| formula | symmetry | theory | result |
|---|---|---|---|
| tetragonal RhFeSi2 | P4/mmm | GGA-PBEsol | stiffness matrix element C12 168.7 GPa; stiffness matrix element C13 227.8 GPa; stiffness matrix element C33 276.0 GPa; stiffness matrix element C44 72.60 GPa; largest atomic spin magnetic moment 0.714 μB; Poisson's ratio (Hill) 0.412 |
| tetragonal RhCrHf2 | P4/mmm | GGA-PBEsol | stiffness matrix element C12 138.3 GPa; stiffness matrix element C13 119.6 GPa; stiffness matrix element C33 293.6 GPa; stiffness matrix element C44 73.17 GPa; largest atomic spin magnetic moment 1.007 μB; Poisson's ratio (Hill) 0.317 |
| Fe3Zn | Pm-3m | GGA-PBEsol | stiffness matrix element C12 132.1 GPa; stiffness matrix element C44 131.8 GPa; largest atomic spin magnetic moment 2.282 μB; Poisson's ratio (Hill) 0.321 |
| Heusler SnFeCo2 | Fm-3m | GGA-PBEsol | stiffness matrix element C12 162.0 GPa; stiffness matrix element C44 87.13 GPa; largest atomic spin magnetic moment 2.907 μB; Poisson's ratio (Hill) 0.363; longitudinal wave speed cL in a polycrystal 5.162 km s⁻¹; transverse sound velocity vt of the polycrystalline aggregate 2.393 km s⁻¹ |